First-principles data

We ran rVV10 on Zr$_3$S$_5$Se in Cm and found that its atomic volume is 23.6 A^3/atom.
We ran DFT-LDA on In$_2$Ga$_2$PAs$_3$ in R3m and found that its atomic volume is 24.2 A^3/atom.
We ran GGA-PBEsol on YScN$_2$ in Cmmm and found that its atomic volume is 12.8 A^3/atom.
We ran r2SCAN+rVV10 on CaLaIr2 in Fm-3m and found that its atomic volume is 21.1 A^3/atom.
We ran optB88-vdW on LaPtP in I4$_1$md and found that its atomic volume is 21.5 A^3/atom.
We ran EAM (force field) on WPd$_3$ in I4/mmm (+1% uniaxial strain along [110]) and found that its atomic volume is 15.8 A^3/atom.
When Li2N3Br in P4/mbm is calculated with PET-OMat-S (machine-learned potential), the atomic volume is 15.3 A^3/atom.
We ran HSE06 hybrid DFT on K$_3$Sc$_2$AlSb$_3$H$_3$ in R3 and found that its atomic volume is 28.5 A^3/atom.